DFT results

| formula | symmetry | case | functional | remark | surface energy σ [J/m^2] | expt. |
|---|---|---|---|---|---|---|
| Na2ZnSiSe4 | I-4 | (100) slab, 16.6 Å slab | PET-MAD-S 1.6 (machine-learned potential) | - | 0.30 | - |
| YZrGe | P4/nmm | (100) slab, 12.4 Å slab | PET-MAD-S 1.6 (machine-learned potential) | - | 1.59 | - |
| V10Mn | C2/m | (100) slab, 13.7 Å slab | DFT (PBEsol) | - | 3.05 | - |
| Pb2SnSe3 | Cmmm | (010) surface, 9.1 Å film | SCAN+rVV10 | doubtful: it includes the strain energy of another functional's geometry | 0.37 | - |
| TaSi | P213 | (001) slab, 5.0 Å slab | LDA (VWN) | doubtful: it includes the strain energy of another functional's geometry | 2.41 | - |
| Sc4STe5 | C2/m | (010) slab, 7.8 Å slab | r2SCAN+SOC | doubtful: it includes the strain energy of another functional's geometry | 0.53 | - |
| Sc3S2 | R-3m | (11-20) slab, 5.3 Å slab | HSE06 hybrid DFT | doubtful: it includes the strain energy of another functional's geometry | 1.17 | - |
| V3Mo3Si2 | R32 | (10-10) slab, 5.8 Å slab | PET-MAD-S 1.6 (machine-learned potential) | - | 2.90 | - |
| D019 Fe3Ga | - | (10-10) slab, 13.2 Å slab | MACE-MPA-0 (machine-learned potential) | - | 1.62 | - |
| Rh2Sn | Pnma | (001) slab, 8.0 Å slab | HSE06 hybrid DFT | doubtful: it includes the strain energy of another functional's geometry | 1.75 | - |
| ZnTe | Pmmn | (010) surface, 13.2 Å film | BEEF-vdW | - | 0.14 | ZnTe (F-43m): surface energy = 0.56 J/m² ((110) face, fracture energy, fracture experiments) |
| NbRhPtCu | I-4m2 | (100) surface, 5.9 Å film | r2SCAN+D3(BJ)+SOC | doubtful: it includes the strain energy of another functional's geometry | 3.17 | - |
| Ca3Al2Ge4 | C2/m | (010) slab, 8.2 Å slab | PET-OMat-S (machine-learned potential) | - | 0.81 | - |
| LaNiSi2 | R-3m | (11-20) surface, 7.8 Å film | r2SCAN meta-GGA | - | 1.23 | - |
| Ti2TaW2Mo4 | C2/m | (001) slab, 20.1 Å slab | MACE-MPA-0 (machine-learned potential) | - | 2.67 | - |
| CdZn4SSe4 | I-4m2 | (100) slab, 6.0 Å slab | HSE12 | doubtful: it includes the strain energy of another functional's geometry | 0.41 | - |
| LaOsGe3 | I4mm | (100) surface, 8.8 Å film | HSE06 hybrid DFT | doubtful: it includes the strain energy of another functional's geometry | 1.28 | - |
| KBiSeTe | R3m | (11-20) slab, 8.7 Å slab | PET-OMAD-S (machine-learned potential) | - | 0.30 | - |
| HfNiGe | F-43m | (110) surface, 6.1 Å film | vdW-DF3-opt2 | doubtful: it includes the strain energy of another functional's geometry | 2.40 | - |
| RuCo2PtAl4 | R-3m | (11-20) slab, 8.3 Å slab | MACE-MPA-0 (machine-learned potential) | - | 1.78 | - |
| MgNbPt2 | P4/mmm | (110) slab, 6.1 Å slab | MS-PBEl | doubtful: it includes the strain energy of another functional's geometry | 2.00 | - |
| Pu2O3 | P-3m1 | (10-11) surface, 8.5 Å film | DFT (PBEsol) | - | 1.03 | - |
| Ag3Al | C2/c | (001) slab, 9.4 Å slab | mBEEF | doubtful: it includes the strain energy of another functional's geometry | 0.79 | - |
| ScBiO3 | P21/c | (001) slab, 11.3 Å slab | DFT (PBEsol) | - | 0.48 | - |
| tetragonal CrB | - | (100) slab, 4.3 Å slab | DFT (PBEsol) | - | 4.50 | - |
| Ba2GaSe | Cmcm | (001) slab, 4.5 Å slab | vdW-DF-cx | doubtful: it includes the strain energy of another functional's geometry | 0.67 | - |
| BaSe3 | Cmcm | (001) surface, 5.8 Å film | DFT (PBEsol) | - | 0.22 | - |
| TaPd3 | Pmmn | (001) slab, 4.8 Å slab | DFT (PBEsol) | - | 1.91 | - |
| TaW4Mo4 | I4/mmm | (100) slab, 9.5 Å slab | DFT (PBEsol) | - | 3.93 | - |
| SrHN | Cmcm | (001) slab, 13.6 Å slab | DFT-LDA | doubtful: it includes the strain energy of another functional's geometry | 0.43 | - |
| HfTi2Si2 | P4/mbm | (100) slab, 6.9 Å slab | r2SCAN meta-GGA | - | 2.52 | - |
| CaNbIr2Al | I-4m2 | (100) slab, 8.3 Å slab | DFT-LDA | doubtful: it includes the strain energy of another functional's geometry | 1.81 | - |